Computed values

## MnTaN [P4/nmm, #129], neutral nitrogen monovacancy (V_N), N-rich conditions
r²SCAN results
formation energy E_f: 2.4 eV

## Sr3Ca4Cd4Sb4Te5 [R-3m, #166], neutral tellurium monovacancy (V_Te), Te-rich conditions
r2SCAN+rVV10 results
formation energy E_f: 4.6 eV

## BaPtAs2 [Cmcm], neutral Ba vacancy, Ba-rich
r²SCAN results
formation energy E_f: 4.4 eV

## Li2Mo3S4 [P1, #1], neutral sulfur monovacancy (V_S), S-rich conditions
r2SCANh results
formation energy E_f: 4.0 eV

## trisodium vanadate [I-42m, #121], neutral oxygen monovacancy (v_O), O-rich conditions
r2SCAN+U results
formation energy E_f: 5.3 eV

## La2WMoN6 [C2], neutral N vacancy, N-rich
r²SCAN results
formation energy E_f: 2.7 eV

## BiSe2 [C2/m], neutral Bi vacancy, Bi-rich
r2SCAN+rVV10 results
formation energy E_f: 2.4 eV

## Sr4MgSiTe2Se [P6_3/mmc, #194], neutral selenium monovacancy (V_Se), Se-rich conditions
r2SCAN+rVV10 results
formation energy E_f: 5.2 eV

## LaZn3N3 [P6_3/mmc, #194], neutral nitrogen monovacancy (V_N), N-rich conditions
r²SCAN results
formation energy E_f: 1.9 eV

## W2MoTe6 [Cm, #8], neutral tellurium monovacancy (V_Te), Te-rich conditions
r2SCAN+rVV10 results
formation energy E_f: 2.8 eV

## K3Sc3PoSe5 [P21/m], neutral Se vacancy, Se-rich
r²SCAN results
formation energy E_f: 4.5 eV

## Li5Te2Br [Imm2, #44], neutral bromine monovacancy (V_Br), Br-rich conditions
r²SCAN results
formation energy E_f: 4.3 eV

## ordered Ge0.125Si0.875C [P3m1, #156], neutral silicon monovacancy (V_Si), Si-rich conditions
r²SCAN results
formation energy E_f: 7.6 eV

## MnU4N8 [I4/mmm], neutral N vacancy, N-rich
r²SCAN results
formation energy E_f: 0.9 eV

## Ni4Mn3ScTi8O24 [R3], neutral O vacancy, O-rich
r²SCAN results
formation energy E_f: 5.4 eV

## Y2WMoO6 [P21/c], neutral Mo vacancy, Mo-rich
r2SCAN+U results
formation energy E_f: 0.4 eV

## Zr4BN [Imma, #74], neutral boron monovacancy (V_B), B-rich conditions
r²SCAN results
formation energy E_f: 2.4 eV

## Ba5BiI5 [C2/m, #12], neutral iodine monovacancy (V_I), I-rich conditions
r2SCAN+rVV10 results
formation energy E_f: 3.6 eV

## barium sulfate [Pnma, #62], neutral barium monovacancy (V_Ba), Ba-rich conditions
r²SCAN results
formation energy E_f: 12.4 eV

## PbHgS2 [R-3m, #166], neutral lead monovacancy (V_Pb), Pb-rich conditions
r2SCAN+rVV10 results
formation energy E_f: 1.7 eV

## In2Cr2Ti4N5 [P-3m1, #164], neutral indium monovacancy (V_In), In-rich conditions
r²SCAN results
formation energy E_f: 0.3 eV

## HfW4Te8 [F-43m, #216], neutral tellurium monovacancy (V_Te), Te-rich conditions
r2SCAN+rVV10 results
formation energy E_f: 2.8 eV

## SrV11As8O35 [P4], neutral As vacancy, As-rich
r2SCAN+U results
formation energy E_f: 2.2 eV

## BaPdPt2 [R-3m, #166], neutral palladium monovacancy (V_Pd), Pd-rich conditions
GGA-PBEsol results
formation energy E_f: 0.8 eV